Calculated properties

A (110) film of InZrCN (about 9 Å thick (on the ordered crystal's own axes), with Al for the outermost In) was studied in DFT-PBEsol, where its DOS near EF (about ±0.2 eV) equals 0.229 states/eV per atom.
Within PET-OMat-S (machine-learned potential), CdNiS₂ in P3m1 is found to have a Hill-averaged shear modulus GH of 15.80 GPa, an aggregate Young's modulus Y (VRH) of 43.82 GPa, a C11 of 85.14 GPa, a C12 of 54.14 GPa, a C13 of 45.61 GPa and a C33 of 123.2 GPa.
Within DFT-PBE, the (11-20) surface of Pb2SeTe in R-3m (8.8 Å film) is found to have an electron affinity χ of 3.77 eV.
Within PET-OMAD-S (machine-learned potential), ZrSnS₄ in Imma is found to have a cell volume per atom of 22.9 Å3/atom.
Within DFT-PBE, a neutral native Si interstitial in Si (silicon) in R-3m ((111) biaxial strain ε = +1%, 32-atom cell, relative to the pure elements) (remark: doubtful: it includes the strain energy of another functional's geometry) is found to have a formation energy of 4.09 eV.
Within DFT (LDA), Si replacing Ga (site 2 of 3) in GaAlSb₂ in Pm (1 out of 6) (remark: doubtful: it includes the strain energy of another functional's geometry) is found to have an energy of substitution of 1.22 eV.
A 2D form of As₂SSe₂ in Cm (1 monolayer) was studied in DFT (LDA) (remark: doubtful), where its electron affinity χ equals 4.32 eV.
A (10-10)-oriented surface of wurtzite zinc(II) sulfide (13.1 Å slab) was studied in DFT-PBEsol, where its electron affinity χ equals 3.75 eV. When ZnS (zincblende, F-43m) is measured, the electron affinity is 3.9 eV.
Within DFT-PBEsol, TaNbC2 in P-6m2 is found to have a cell volume per atom of 11.0 Å3/atom.
AlInO3 in R3c was studied in DFT-PBE, where its lattice parameter a equals 5.199 Å, its lattice parameter c equals 13.52 Å, its density ρ equals 5.977 g/cm^3, its average nearest-neighbour interatomic distance equals 1.951 Å and its shortest interatomic distance d_min equals 1.906 Å.
Within DFT (LDA), the (11-20) surface of RuIrCo in P3m1 (3.9 Å film) is found to have a surface energy γ of 3.31 J m-2.
Within DFT-PBEsol, the (010) surface of HfZrO4 in Pc (10.1 Å film) is found to have an electron affinity χ of 3.68 eV.